Crystal & Symmetry & Case & Method & Volume [Å3/atom] \\
\hline
SrMgS2O8 & R-3 & -1.5% biaxial strain in the (0001) plane & HSE & 11.8 \\